Calculated properties

Q: What does r²SCAN and r²SCAN+rVV10 give for Se2S in C2 (remark: signs depend on the cell's orientation)?
A: The Pockels coefficient r52 is -0.74 pm/V and the Pockels coefficient r41 is -0.74 pm/V.